Relaxed structures from a DFT study of As on Ga's site next to Be on Ga's site in GaAs (F-43m)

They can include metastable forms and reference structures, such as a clean host or a free molecule. Learned potentials proposed many of the starting structures, and made any amorphous part.

A periodic cell (As129BeGa126, charge +1), relaxed in r2SCAN:
256
Lattice="-11.3357 11.3357 11.3357 11.3357 -11.3357 11.3357 11.3357 11.3357 -11.3357" pbc="T T T"
Ga 11.334 11.333 -11.332
As 12.747 9.918 -9.91
As 9.917 12.75 -9.914
Ga 11.332 8.494 -8.494
As 12.756 7.083 -7.082
As 9.909 9.922 -7.068
As 7.089 12.742 -7.071
Ga 8.528 8.443 -5.677
Ga 14.165 8.502 -5.656
Ga 8.5 14.165 -5.65
As 7.096 4.24 -4.236
As 12.757 4.25 -4.249
As 9.943 7.083 -4.236
As 15.586 7.083 -4.249
As 7.106 9.936 -4.248
As 12.744 9.914 -4.232
As 9.904 12.728 -4.237
Ga 11.327 2.846 -2.835
Ga 17 2.836 -2.833
Ga 2.816 5.642 -2.773
Ga 8.504 5.68 -2.844
Ga 14.165 5.675 -2.828
As 5.7 8.487 -2.8
Ga 11.315 8.533 -2.785
Ga 5.677 14.185 -2.824
Ga 8.56 11.323 -2.726
As 1.419 1.416 -1.414
As 12.745 1.426 -1.418
As 18.419 1.418 -1.418
As 4.265 4.24 -1.404
As 9.911 4.27 -1.408
As 15.584 4.254 -1.417
As 12.746 7.087 -1.413
As 4.253 9.936 -1.395
As 1.43 12.742 -1.412
As 7.093 12.768 -1.408
As 4.253 15.593 -1.416
As 1.417 18.421 -1.417
As 7.19 7.155 -1.311
As 9.851 9.831 -1.312
Ga 11.33 0.007 -0.004
Ga 16.997 0.005 -0.005
Ga 2.829 2.825 0.015
Ga 8.497 2.84 -0.004
Ga 19.832 2.829 0.005
Ga 14.154 2.852 -0.002
Ga -0.016 5.653 0.016
Ga 5.657 5.68 0.003
Ga 11.298 5.718 0.024
Ga 16.998 5.666 0.006
Ga 2.824 8.443 0.027
Ga 14.163 8.505 0.002
Be 8.516 8.566 0.016
Ga 11.312 11.309 -0.01
Ga 2.851 14.166 -0.001
Ga 0.008 16.997 -0.004
Ga 2.83 19.836 0.005
Ga 5.775 11.324 0.059
As 9.807 7.174 1.306
As 7.189 9.831 1.35
As 7.083 -1.417 1.419
As 4.252 1.413 1.422
As 9.915 1.424 1.414
As 15.58 1.427 1.411
As 1.415 4.247 1.425
As 18.419 4.245 1.425
As 7.093 4.27 1.41
As 12.733 4.272 1.408
As -1.422 7.083 1.423
As 4.265 7.083 1.442
As 1.433 9.922 1.408
As 12.744 9.918 1.418
As -1.413 12.75 1.416
As 4.264 12.728 1.403
As 1.426 15.579 1.415
As -1.412 18.418 1.412
Ga 5.665 -2.832 2.838
Ga 11.34 -2.826 2.839
Ga 2.831 -0.003 2.841
Ga 8.497 0.007 2.829
Ga 14.154 0.018 2.817
Ga 19.834 -0.006 2.833
Ga -0.004 2.828 2.843
Ga 5.666 2.846 2.826
Ga 16.994 2.831 2.84
Ga 11.328 2.851 2.827
Ga -2.838 5.662 2.843
Ga 2.831 5.66 2.846
Ga 8.525 5.718 2.797
Ga 14.156 5.675 2.829
Ga 0.007 8.494 2.831
Ga 5.716 8.534 2.814
Ga 11.283 8.486 2.782
Ga -2.831 11.333 2.833
Ga 2.849 11.331 2.841
Ga 8.491 11.309 2.811
Ga 0.009 14.163 2.831
Ga 5.678 14.16 2.833
Ga -2.819 16.988 2.818
Ga 2.838 17 2.834
As 9.913 -1.415 4.249
As 15.584 -1.411 4.228
As 7.083 1.426 4.244
As 12.745 1.427 4.244
As 9.909 4.272 4.232
As 15.582 4.259 4.247
As 7.088 7.087 4.245
As 12.725 7.094 4.224
As -1.41 9.918 4.246
As 4.269 9.913 4.243
As 9.919 9.918 4.243
As 1.423 12.749 4.248
As 7.093 12.74 4.241
As -1.41 15.583 4.25
As 4.253 15.579 4.246
As 7.083 -4.25 4.253
As 12.766 -4.255 4.265
As 4.247 -1.418 4.258
As 1.414 1.413 4.258
As -1.42 4.243 4.26
As 4.252 4.25 4.256
As -4.252 7.086 4.252
As 1.418 7.083 4.255
As -4.249 12.751 4.254
Ga 11.33 -5.666 5.674
Ga 8.494 -2.83 5.668
Ga 14.152 -2.777 5.651
Ga 0.007 -0.005 5.684
Ga 5.666 0.007 5.665
Ga 11.318 0.018 5.654
Ga 16.953 0.018 5.654
Ga 2.833 2.832 5.672
Ga 8.499 2.851 5.653
Ga 14.156 2.852 5.655
Ga -0.001 5.665 5.673
Ga 5.673 5.675 5.664
Ga 11.33 5.675 5.656
Ga -2.83 8.5 5.665
Ga 2.845 8.502 5.664
Ga 8.503 8.505 5.662
Ga 14.152 8.5 5.651
Ga -5.667 11.328 5.666
Ga 0.006 11.333 5.666
Ga 5.672 11.338 5.667
Ga 11.333 11.331 5.663
Ga -2.82 14.16 5.664
Ga 2.838 14.167 5.668
Ga 8.502 14.164 5.663
Ga -5.608 16.977 5.651
Ga 0.011 16.996 5.666
Ga 5.667 17 5.667
As 12.765 -7.075 7.083
As 9.91 -4.252 7.086
As 15.584 -4.262 7.083
As 7.081 -1.414 7.084
As 12.729 -1.411 7.084
As 4.25 1.417 7.087
As 9.912 1.427 7.079
As 15.585 1.443 7.084
As 1.411 4.243 7.088
As -4.25 4.258 7.087
As 7.084 4.254 7.083
As 12.748 4.259 7.081
As -1.415 7.086 7.086
As 4.252 7.083 7.085
As 9.918 7.087 7.082
As 15.577 7.089 7.076
As -4.249 9.916 7.083
As 1.423 9.918 7.081
As 7.088 9.921 7.084
As 12.75 9.918 7.082
As -7.084 12.746 7.086
As -1.413 12.749 7.086
As 4.253 12.752 7.085
As 7.084 15.582 7.081
Ga 11.338 -8.501 8.509
Ga 8.493 -5.672 8.504
Ga 5.664 -2.832 8.504
Ga 11.314 -2.835 8.504
Ga 2.833 0.002 8.507
Ga 8.496 0.005 8.496
Ga 14.155 0.018 8.453
Ga -0.002 2.824 8.513
Ga 5.668 2.836 8.499
Ga 11.341 2.831 8.493
Ga -2.83 5.673 8.507
Ga 2.832 5.665 8.501
Ga 8.507 5.666 8.497
Ga 14.169 5.673 8.498
Ga -5.672 8.5 8.499
Ga 0.004 8.503 8.499
Ga 5.67 8.504 8.499
Ga 11.334 8.5 8.499
Ga -8.505 11.328 8.503
Ga -2.834 11.331 8.5
Ga 2.83 11.342 8.5
Ga 8.504 11.338 8.501
Ga -5.667 14.152 8.503
As 9.913 -7.089 9.921
As 7.08 -4.254 9.921
As 12.731 -4.254 9.926
As 4.249 -1.415 9.923
As 9.911 -1.415 9.92
As 1.407 1.404 9.927
As 7.083 1.418 9.918
As 4.247 4.246 9.919
As 9.926 4.245 9.918
As -1.413 4.254 9.922
As -4.25 7.088 9.92
As 1.418 7.085 9.918
As 7.087 7.082 9.915
As -7.088 9.916 9.921
As -1.416 9.918 9.918
As 4.249 9.922 9.915
As 9.92 9.92 9.918
As -4.249 12.748 9.921
Ga 8.495 -2.837 11.338
Ga 5.666 0.003 11.338
Ga 11.334 -0.006 11.333
Ga 2.829 2.828 11.336
Ga 8.506 2.829 11.331
Ga -5.663 5.673 11.34
Ga 0.005 5.671 11.339
Ga 5.669 5.664 11.328
Ga -2.831 8.504 11.34
Ga 2.833 8.506 11.329
Ga 8.504 8.498 11.329
Ga -5.67 11.331 11.337
Ga -2.817 2.843 11.354
As 7.086 4.247 12.748
As 4.251 7.084 12.745
As 1.414 9.921 12.748
As 7.085 9.921 12.746
As 4.247 -4.249 12.753
As 7.083 -1.416 12.755
As -1.412 1.411 12.758
As 4.248 1.42 12.76
As -4.248 4.254 12.757
As 1.418 4.251 12.757
As -7.085 7.086 12.755
As -1.411 7.086 12.76
Ga 5.67 8.5 14.149
Ga 5.664 -2.835 14.169
Ga 2.828 -0.005 14.168
Ga 0 2.832 14.17
Ga 5.674 2.835 14.173
Ga -2.832 5.671 14.175
Ga 2.839 5.67 14.164
As 4.248 -1.418 15.585
As 1.418 1.418 15.588
As -1.414 4.251 15.589
As 4.248 4.261 15.599
As 7.091 7.082 15.566
Ga 5.664 -5.663 17.004
Ga 2.837 2.825 17.007
As -1.411 1.42 18.418

A periodic cell (As129BeGa126, net moment 1 μB), relaxed in r2SCAN:
256
Lattice="-11.3357 11.3357 11.3357 11.3357 -11.3357 11.3357 11.3357 11.3357 -11.3357" pbc="T T T"
Ga 8.478 11.314 -8.479
As 12.755 7.086 -7.088
As 9.918 9.918 -7.076
As 7.078 12.758 -7.079
Ga 8.495 8.493 -5.661
Ga 5.662 11.333 -5.662
As 12.751 4.251 -4.253
As 4.249 7.08 -4.25
As 9.913 7.077 -4.248
As 7.083 9.917 -4.249
As 4.248 12.753 -4.248
Ga 16.997 2.841 -2.841
Ga 2.832 5.659 -2.833
Ga 8.489 5.654 -2.835
Ga 14.166 5.67 -2.836
Ga 5.665 8.497 -2.833
Ga 11.331 8.498 -2.832
Ga 2.831 11.334 -2.832
Ga 8.501 11.333 -2.831
Ga 5.669 14.169 -2.833
Ga 2.845 17.003 -2.845
As 12.751 1.418 -1.417
As 18.413 1.419 -1.419
As 4.252 4.24 -1.424
As 9.916 4.248 -1.417
As 15.584 4.254 -1.418
As 1.418 7.084 -1.419
As 7.083 7.081 -1.417
As 12.751 7.084 -1.417
As 4.252 9.918 -1.416
As 9.919 9.918 -1.416
As 1.415 12.752 -1.415
As 7.086 12.752 -1.416
As 4.253 15.587 -1.418
As 1.424 18.416 -1.425
Ga 16.994 0.002 -0.002
Ga 2.831 2.813 -0.017
Ga 8.494 2.826 -0.007
Ga 14.165 2.838 0
Ga 0 5.672 -0.001
Ga 5.663 5.66 -0.004
Ga 11.332 5.666 -0.001
Ga 2.833 8.501 0
Ga 8.501 8.498 0
Ga -0.004 11.337 0.003
Ga 5.671 11.334 0.002
Ga 2.837 14.169 -0.003
Ga 0.009 16.999 -0.01
As 12.751 -1.418 1.417
As 18.411 -1.418 1.417
As 4.264 1.416 1.401
As 9.916 1.417 1.414
As 15.583 1.418 1.417
As 1.423 4.245 1.402
As 7.086 4.25 1.414
As 12.752 4.255 1.42
As -1.417 7.087 1.416
As 4.253 7.084 1.415
As 9.92 7.085 1.418
As 1.417 9.919 1.417
As 7.09 9.919 1.421
As -1.423 12.751 1.422
As 4.252 12.752 1.417
As 1.418 15.585 1.415
As -1.416 18.407 1.415
As -1.472 1.477 1.472
Ga 2.857 0.032 2.84
Ga 8.494 -0.002 2.823
Ga 14.166 -0.002 2.834
Ga 5.67 2.834 2.829
Ga 11.334 2.833 2.831
Ga 16.997 2.837 2.834
Ga -2.836 5.677 2.835
Ga 2.838 5.665 2.829
Ga 8.502 5.667 2.831
Ga 14.166 5.677 2.841
Ga -0.001 8.505 2.836
Ga 5.67 8.501 2.833
Ga 11.338 8.501 2.838
Ga -2.846 11.338 2.845
Ga 2.834 11.336 2.833
Ga 8.513 11.334 2.841
Ga -0.002 14.169 2.833
Ga 5.67 14.171 2.832
Ga -2.84 16.995 2.839
Ga 2.836 17.011 2.82
Ga -0.023 19.824 2.843
Ga 0.025 2.864 2.856
As 4.251 -1.419 4.246
As 9.914 -1.417 4.245
As 7.086 1.417 4.248
As 12.751 1.416 4.249
As 4.255 4.251 4.249
As 9.92 4.252 4.249
As 1.418 7.082 4.247
As 1.416 12.753 4.25
As 7.087 12.753 4.25
As 4.25 15.592 4.244
As 15.584 -1.419 4.252
As 1.419 1.419 4.258
As -1.421 4.26 4.257
As 15.585 4.254 4.252
As -4.253 7.088 4.252
As 7.089 7.087 4.251
As 12.759 7.099 4.262
As -1.42 9.919 4.252
As 4.252 9.919 4.25
As 9.936 9.924 4.262
As -4.268 12.745 4.268
As -1.42 15.582 4.253
As -4.255 18.414 4.254
Ga 2.834 -2.83 5.668
Ga 8.502 -2.834 5.665
Ga 14.168 -2.839 5.67
Ga 0.001 0.002 5.677
Ga 5.67 0.003 5.666
Ga 11.333 -0.002 5.664
Ga -2.834 2.836 5.674
Ga 2.841 2.841 5.674
Ga 8.504 2.835 5.666
Ga 14.168 2.833 5.666
Ga -5.672 5.674 5.671
Ga 0.001 5.677 5.675
Ga 5.672 5.67 5.667
Ga 11.34 5.671 5.662
Ga -2.841 8.51 5.673
Ga 2.834 8.502 5.666
Ga 8.513 8.504 5.663
Ga -0.003 11.337 5.668
Ga 5.669 11.338 5.666
Ga -5.709 11.358 5.709
Ga -2.844 14.166 5.669
Ga 2.832 14.174 5.662
Ga -5.672 16.99 5.671
Ga -0.005 17.002 5.667
As 4.251 -4.25 7.082
As 9.92 -4.252 7.082
As 1.417 -1.418 7.088
As 7.085 -1.417 7.083
As 12.751 -1.418 7.084
As -1.418 1.418 7.088
As 4.254 1.419 7.086
As 9.919 1.416 7.083
As -4.252 4.254 7.085
As 1.417 4.254 7.087
As 7.092 4.257 7.085
As 12.753 4.251 7.082
As -7.083 7.095 7.082
As -1.42 7.09 7.087
As 4.253 7.086 7.085
As 9.933 7.097 7.085
As -4.261 9.921 7.084
As 1.416 9.918 7.083
As 7.089 9.917 7.084
As -1.421 12.751 7.085
As 4.249 12.754 7.081
As -4.268 15.568 7.091
As -7.178 12.662 7.177
Ga 11.419 8.514 8.441
Ga 8.506 -5.67 8.497
Ga 5.669 -2.834 8.501
Ga 11.335 -2.834 8.502
Ga 2.835 0.002 8.505
Ga 8.502 0.001 8.501
Ga 0 2.838 8.506
Ga 5.673 2.838 8.503
Ga 11.338 2.833 8.498
Ga -2.841 5.677 8.505
Ga 2.836 5.67 8.504
Ga 8.516 5.675 8.5
Ga -5.697 8.534 8.518
Ga -0.002 8.505 8.505
Ga 5.668 8.505 8.501
Be -8.476 11.297 8.475
Ga -2.844 11.334 8.5
Ga 2.831 11.337 8.5
Ga 8.495 11.368 8.478
Ga -5.707 14.123 8.475
Ga -0.004 14.168 8.499
As -7.16 10.007 9.817
As -9.768 12.703 9.767
As 9.934 -7.09 9.912
As 7.088 -4.253 9.917
As 4.252 -1.418 9.919
As 9.918 -1.417 9.919
As 1.417 1.418 9.92
As 7.085 1.417 9.919
As 9.92 4.249 9.917
As -1.421 4.255 9.919
As 4.253 4.251 9.92
As -4.263 7.099 9.912
As 1.416 7.084 9.919
As 7.087 7.086 9.916
As -1.42 9.92 9.918
As 4.247 9.917 9.918
As 9.896 9.867 9.86
As -4.261 12.75 9.915
Ga 8.479 -8.472 11.311
Ga 5.66 -5.659 11.334
Ga 2.83 -2.831 11.337
Ga 8.5 -2.831 11.336
Ga 0.001 -0.001 11.338
Ga 5.667 0.001 11.338
Ga -2.831 2.833 11.337
Ga 2.836 2.833 11.34
Ga 8.502 2.833 11.337
Ga -5.662 5.671 11.331
Ga 0 5.666 11.338
Ga 5.668 5.666 11.34
Ga -8.441 8.514 11.252
Ga -2.838 8.501 11.333
Ga 2.832 8.498 11.34
Ga -5.697 11.305 11.288
Ga -0.003 11.334 11.334
As -11.301 11.357 11.3
Ga 8.492 8.488 11.358
As -7.086 7.097 12.738
As -4.263 9.924 12.735
As 7.078 -7.076 12.756
As 4.248 -4.246 12.755
As 1.417 -1.415 12.756
As 7.083 -1.417 12.755
As -1.414 1.417 12.755
As 4.25 1.415 12.756
As 1.417 4.248 12.755
As 7.082 4.246 12.755
As -4.25 4.252 12.751
As -1.418 7.085 12.751
As 4.247 7.077 12.758
As -9.86 9.867 12.775
Ga 5.662 -2.826 14.176
Ga 2.835 -0.001 14.179
Ga 0.007 2.826 14.177
Ga 5.666 2.83 14.179
Ga -2.832 5.667 14.168
Ga 2.835 5.654 14.182
Ga -5.663 8.504 14.158
Ga -0.001 8.498 14.17
Ga 5.661 8.493 14.176
As 4.251 -1.415 15.596
As 1.42 1.415 15.596
As 4.244 4.232 15.603
As -1.414 4.25 15.585
As -4.252 7.087 15.582
As 1.416 7.081 15.588
Ga 2.818 -2.801 17.032
Ga 0.047 -0.031 17.032
Ga -2.83 2.834 17
Ga 2.86 2.788 17.042
Ga -5.668 5.67 16.999
Ga 0.004 5.66 17.008
As -1.401 1.416 18.407
As 1.423 4.24 18.419
As -4.25 4.251 18.416
As 1.518 -1.329 18.495
Ga 0.016 2.813 19.84

A periodic cell (As129BeGa126, charge -1), relaxed in r2SCAN:
256
Lattice="-11.3357 11.3357 11.3357 11.3357 -11.3357 11.3357 11.3357 11.3357 -11.3357" pbc="T T T"
As 12.755 7.06 -7.062
As 9.919 9.918 -7.09
Ga 11.338 5.649 -5.651
Ga 8.501 8.502 -5.671
Ga 14.172 8.495 -5.663
Ga 11.333 11.334 -5.668
Ga 8.497 14.169 -5.669
As 7.084 4.252 -4.253
As 9.917 7.083 -4.251
As 7.081 9.917 -4.252
As 12.752 9.917 -4.251
As 7.081 15.587 -4.25
As 15.589 7.079 -4.246
Ga 11.337 2.825 -2.826
Ga 8.5 5.669 -2.833
Ga 14.177 5.656 -2.828
Ga 5.664 8.499 -2.835
Ga 11.335 8.498 -2.833
Ga 8.499 11.335 -2.834
Ga 5.662 14.172 -2.832
As 7.083 1.418 -1.417
As 15.598 4.236 -1.422
As 4.256 4.258 -1.419
As 9.917 4.251 -1.416
As 7.086 7.089 -1.416
As 12.754 7.081 -1.417
As 4.248 9.918 -1.417
As 9.919 9.92 -1.417
As 1.413 12.754 -1.414
As 7.082 12.753 -1.417
As 4.244 15.592 -1.418
Ga 19.772 2.823 -0.061
Ga 11.337 0.001 -0.001
Ga 2.837 2.843 -0.004
Ga 8.498 2.837 0.003
Ga 14.175 2.834 0
Ga 5.67 5.673 0
Ga 11.333 5.669 0.003
Ga 16.988 5.672 0
Ga 2.831 8.498 0
Ga 8.501 8.506 0.003
Ga 14.161 8.507 0.002
Ga 0.002 11.334 0.004
Ga 5.666 11.334 0.003
Ga 2.834 14.17 0.002
Ga -0.002 17.01 0
Ga 5.683 16.985 0.004
Ga 2.858 19.804 0.006
As 7.083 -1.419 1.418
As 4.245 1.413 1.415
As 9.916 1.416 1.415
As 15.599 1.412 1.401
As 1.411 4.251 1.412
As 7.083 4.256 1.422
As 12.752 4.25 1.416
As 18.406 4.251 1.402
As 4.25 7.085 1.418
As 9.916 7.087 1.42
As 15.577 7.091 1.416
As 1.418 9.917 1.419
As 7.083 9.919 1.421
As 12.746 9.921 1.421
As 9.92 12.747 1.422
As -1.416 12.754 1.415
As 4.25 12.753 1.419
As 1.415 15.589 1.417
As 7.094 15.573 1.42
As 4.272 18.395 1.421
As 21.16 1.494 1.46
As 1.503 21.159 1.505
Ga 11.337 -2.829 2.827
Ga 8.499 0.001 2.834
Ga 14.178 0.004 2.823
Ga 19.812 -0.009 2.84
Ga -0.005 2.842 2.838
Ga 5.663 2.834 2.833
Ga 11.333 2.834 2.832
Ga 16.999 2.834 2.827
Ga 2.83 5.666 2.832
Ga 8.496 5.679 2.845
Ga 14.163 5.671 2.836
Ga -0.002 8.498 2.833
Ga 5.665 8.502 2.841
Ga 11.325 8.509 2.844
Ga 2.839 11.332 2.84
Ga 8.499 11.335 2.847
Ga 0.001 14.17 2.835
Ga 5.675 14.159 2.843
Ga 2.838 16.995 2.84
Ga 2.857 -0.01 2.859
Ga 0.005 19.804 2.86
As 18.418 -4.248 4.246
As 9.918 -1.416 4.249
As 15.586 -1.417 4.248
As 1.414 1.413 4.247
As 12.755 1.417 4.246
As 9.917 4.25 4.248
As 15.583 4.251 4.249
As -1.418 9.918 4.25
As -1.419 15.592 4.246
As 7.088 -4.257 4.255
As 4.271 -1.423 4.272
As 7.082 1.418 4.252
As 18.407 1.417 4.259
As -1.42 4.257 4.257
As 4.249 4.253 4.251
As 1.417 7.085 4.252
As 7.088 7.102 4.266
As 12.747 7.086 4.252
As 4.258 9.924 4.26
As 9.913 9.92 4.264
As 7.083 12.748 4.262
As 1.417 12.752 4.252
As 4.253 15.579 4.255
Ga 8.504 -2.836 5.669
Ga 14.168 -2.833 5.663
Ga 5.681 -0.002 5.683
Ga 11.336 0.002 5.665
Ga 16.993 0.001 5.674
Ga 2.831 2.834 5.665
Ga 8.499 2.838 5.668
Ga 14.165 2.837 5.669
Ga -0.002 5.673 5.672
Ga 5.666 5.677 5.668
Ga 11.325 5.672 5.669
Ga 16.998 5.669 5.667
Ga -2.837 8.499 5.665
Ga 2.84 8.502 5.667
Ga 8.472 8.545 5.71
Ga 14.157 8.508 5.672
Ga 0.001 11.334 5.668
Ga 5.698 11.306 5.7
Ga 11.288 11.365 5.704
Ga 8.521 14.131 5.702
Ga -2.834 14.172 5.663
Ga 2.841 14.159 5.676
Ga 5.673 16.993 5.675
As 9.917 -4.254 7.083
As 15.58 -4.255 7.084
As 7.094 -1.418 7.095
As 12.75 -1.417 7.083
As -1.419 1.418 7.084
As 4.25 1.418 7.084
As 9.918 1.419 7.084
As 15.578 1.418 7.09
As 1.421 4.256 7.085
As 7.083 4.255 7.085
As 12.748 4.255 7.085
As -1.418 7.089 7.088
As 4.265 7.101 7.09
As 9.914 7.09 7.079
As 15.58 7.088 7.084
As -4.253 9.917 7.083
As 1.419 9.919 7.085
As 12.734 9.922 7.081
As 4.261 12.748 7.084
As -1.418 12.753 7.083
As 1.419 15.573 7.096
As 7.084 15.573 7.085
As 7.162 10.011 7.164
As 9.818 12.664 7.166
Ga 8.495 -5.675 8.497
Ga 14.157 -5.678 8.497
Ga 5.668 -2.836 8.505
Ga 11.333 -2.837 8.499
Ga 2.832 0.001 8.501
Ga 8.507 0.001 8.509
Ga 14.163 0 8.505
Ga 0.001 2.837 8.5
Ga 5.666 2.838 8.5
Ga 11.333 2.838 8.503
Ga -2.835 5.669 8.502
Ga 2.843 5.679 8.498
Ga 8.499 5.681 8.501
Ga 14.156 5.68 8.505
Ga -5.672 8.502 8.503
Ga 0.001 8.506 8.503
Ga 5.709 8.544 8.474
Ga 11.294 8.533 8.513
Ga -2.836 11.335 8.5
Ga 2.845 11.335 8.501
Be 8.466 11.353 8.468
Ga 5.7 14.131 8.523
Ga -5.671 14.169 8.498
As 9.737 9.959 9.739
As 7.165 12.664 9.82
As 9.911 -7.091 9.912
As 7.081 -4.254 9.919
As 12.749 -4.254 9.917
As 4.248 -1.416 9.919
As 9.922 -1.419 9.924
As 1.414 1.416 9.918
As 7.082 1.418 9.92
As -1.418 4.251 9.918
As 4.247 4.25 9.919
As 9.916 4.256 9.917
As -4.253 7.083 9.919
As 1.419 7.087 9.918
As 7.077 7.09 9.916
As 12.735 7.104 9.917
As -7.091 9.918 9.921
As -1.419 9.92 9.921
As 4.262 9.92 9.914
As 1.421 12.747 9.922
Ga 11.324 -5.674 11.326
Ga 8.497 -2.837 11.334
Ga -0.002 0.001 11.338
Ga 5.663 0.002 11.338
Ga -2.827 2.825 11.338
Ga 2.83 2.834 11.335
Ga 8.501 2.838 11.334
Ga 0.001 5.669 11.335
Ga 5.667 5.672 11.327
Ga -2.835 8.498 11.337
Ga 2.843 8.509 11.327
Ga 8.511 8.533 11.296
Ga -5.67 11.334 11.334
As 11.298 11.314 11.3
Ga 5.703 11.365 11.29
As 7.083 4.255 12.75
As 4.251 7.086 12.749
As 9.915 7.104 12.736
As 1.42 9.921 12.747
As 7.08 9.922 12.736
As 9.916 -4.254 12.751
As 7.082 -1.417 12.752
As 4.244 1.417 12.757
As 1.414 4.25 12.753
As -1.419 7.081 12.756
Ga 8.495 -5.678 14.159
Ga 5.662 -2.833 14.17
Ga 2.822 0.004 14.18
Ga 8.504 0 14.165
Ga -0.002 2.834 14.176
Ga 5.667 2.837 14.167
Ga -2.83 5.656 14.178
Ga 2.834 5.671 14.165
Ga 8.504 5.68 14.158
Ga -5.664 8.495 14.174
Ga 5.671 8.508 14.159
As 7.082 -4.255 15.581
As 4.246 -1.417 15.588
As 1.4 1.412 15.601
As 7.088 1.417 15.58
As -1.424 4.236 15.6
As 4.247 4.251 15.584
As 1.415 7.091 15.578
Ga 5.672 0.001 16.995
Ga 2.825 2.834 17
Ga -0.002 5.672 16.99
Ga 5.666 5.669 16.999
As 4.257 1.417 18.409
As 1.4 4.251 18.408
Ga 2.838 -0.009 19.814
Ga -0.063 2.823 19.773
As 1.458 1.495 21.162
